bare β-Si3N4(0001), Si atom (in Cl4Si2; bonded to 3 Cl and Si, and to N of the surface) of reacted Si2Cl6 (split into Cl4Si2 (on N and Si) and 2 × Cl (on Si)), coverage 0.67 per nm²; r²SCAN+rVV10 (remark: the surface is metastable, as it has a lower form; other products may be lower); min. Si-Cl bond distance 2.05 Å; longest Si–Cl bond length 2.41 Å; bonded Si–Si distance 2.34 Å; interatomic distance of the Si-N bond (adsorbate to substrate) 1.74 Å; height z (z = 0 at the top heavy atom of the adsorbate-free surface) 1.2 Å
a-Al2O3 (7.2 OH/nm²), Si atom (in Cl5Si2; bonded to 2 Cl and Si, and to O of the surface) of the adsorbed product of the step O-H* + Si2Cl6 → O-Si(SiCl3)Cl2* + HCl (SiCl3 = trichlorosilyl), adsorption density 0.90 nm⁻²; r²SCAN+rVV10 (remark: one small patch, and a learned potential made the glass; the surface is metastable, as it has a lower form; the product may have lower forms); min. Si-Cl bond distance 2.05 Å; longest Si–Cl bond length 2.07 Å; bonded Si–Si distance 2.35 Å; interatomic distance of the Si-O bond (adsorbate to substrate) 1.57 Å; height z (z = 0 at the top heavy atom of the adsorbate-free surface) 0.7 Å